Simulation summary

With r2SCAN, we obtain for Ni5ZrO4(BO3)2 (space group Pnma, orthorhombic) a net magnetic moment of 0.00 μB/atom.
With r2SCAN, we obtain for Tc5Si3 (space group I4/mcm, tetragonal) a net magnetic moment of 0.00 μB/atom.
Calculations on Ca3In2Br8 (space group R-3m) with r2SCAN+rVV10 yield a net magnetic moment of 0.00 μB/atom.
With r2SCAN, we obtain for TcBe3 (space group P4/mmm, tetragonal) (remark: the magnetic order is undecided) a net magnetic moment of 0.00 μB/atom.
With r2SCAN, we obtain for Cu8Sn (space group I4/mmm, tetragonal) a net magnetic moment of 0.00 μB/atom.
With r2SCANh, we obtain for Sc2InS4 (space group C2/m, monoclinic) a net magnetic moment of 0.00 μB/atom.
Calculations on Ti3MnB4 (space group Pmmm, orthorhombic) with r2SCAN (remark: the magnetic order is undecided) yield a net magnetic moment of 0.00 μB/atom.
Calculations on Ti2WO6 (space group P21/c, monoclinic) with r2SCAN yield a net magnetic moment of 0.00 μB/atom.
With r2SCAN+rVV10, we obtain for CaPtZn (space group Imma, orthorhombic) a net magnetic moment of 0.00 μB/atom.
Calculations on chalcopyrite-type CuPN2 with r2SCANh yield a net magnetic moment of 0.00 μB/atom.
With r2SCAN+rVV10, we obtain for NiGe3S8F48 (space group C2/m, monoclinic) a net magnetic moment of 0.00 μB/atom.
With r2SCAN, we obtain for Cu4Hg8Ga3TaS16 (space group I-4) a net magnetic moment of 0.00 μB/atom.
Calculations on La2ZnO4 (space group Pnma) with r2SCAN+D4 yield a net magnetic moment of 0.00 μB/atom.
Calculations on PbMg3V16O36 (space group I4, tetragonal) with r2SCAN+U yield a net magnetic moment of 0.00 μB/atom.
Calculations on Er3CuAl3Si2 (space group P-62m) with r2SCAN (remark: 4f moments left out) yield a net magnetic moment of 0.00 μB/atom.
Calculations on CaCu5-type YFe5 with r2SCAN yield a net magnetic moment of 2.02 μB/atom.
Calculations on Sr5Bi3 (space group P63/mcm, hexagonal) with r2SCAN (remark: the magnetic order is undecided) yield a net magnetic moment of 0.12 μB/atom.
Calculations on Ge2Te3 (space group C2/m) with r2SCAN yield a net magnetic moment of 0.00 μB/atom.
With r2SCAN, we obtain for MgCd4S5 (space group I-4, tetragonal) a net magnetic moment of 0.00 μB/atom.
Calculations on Ba7SrNb16O48 (space group Fmm2, orthorhombic) with r2SCANh yield a net magnetic moment of 0.00 μB/atom.
Calculations on BiSb2Te4 (space group R-3m, rhombohedral) with rev-vdW-DF2 yield a net magnetic moment of 0.00 μB/atom.
With HSE06, we obtain for LaAlH6 (space group R-3m, rhombohedral) a net magnetic moment of 0.00 μB/atom.
With r2SCAN, we obtain for MgHfRh2 (space group P4/mmm, tetragonal) a net magnetic moment of 0.00 μB/atom.
Calculations on CdGaSbTe (space group R3m, rhombohedral) with HSE06+D3 yield a net magnetic moment of 0.00 μB/atom.
With r2SCAN+rVV10, we obtain for Ag3BiTe4 (space group I-42m) a net magnetic moment of 0.00 μB/atom.
Calculations on Na12Co4NbO4(CO3)4(PO4)3 (space group P1, triclinic) with r2SCAN+U yield a net magnetic moment of 0.00 μB/atom.
With r2SCAN+rVV10, we obtain for AlSiTe (space group R-3m) a net magnetic moment of 0.00 μB/atom.
With r2SCAN, we obtain for ScAuZn (space group Cmcm, orthorhombic) a net magnetic moment of 0.00 μB/atom.
Calculations on Ag5SiO4 (space group Pnnm, orthorhombic) with r2SCANh yield a net magnetic moment of 0.00 μB/atom.
Calculations on Pr3CuSi2 (space group Pnma, orthorhombic) with r2SCAN (remark: 4f moments left out) yield a net magnetic moment of 0.30 μB/atom.
Calculations on Rb3OI (space group P63/mmc, hexagonal) with r2SCAN+rVV10 yield a net magnetic moment of 0.00 μB/atom.
Calculations on CsHoS2 (space group R-3m, rhombohedral) with r2SCAN+rVV10 (remark: 4f moments left out) yield a net magnetic moment of 0.00 μB/atom.